Crystal & Symmetry & Method & Result \\
\hline
KB$_2$F$_7$ & Cm & r2SCAN+rVV10 & density 2.33 g/cm³; cohesive energy 5.12 eV/atom \\
Mg$_6$CuHg$_4$ & Ibam & DFT (r2SCAN) & density 7.40 g/cm³; cohesive energy 1.59 eV/atom; states at Fermi level 0.321 per eV per atom \\
Li$_2$FeNiH$_6$ & Fm-3m & DFT (r2SCAN) & density 3.23 g/cm³; energy above competing phases 112 meV/atom; cohesive energy 2.79 eV/atom; states at Fermi level 0.15 per eV per atom \\
AgCuI2 & I-42d & r2SCAN+D4 & density 5.77 g/cm³; energy above competing phases 20 meV/atom \\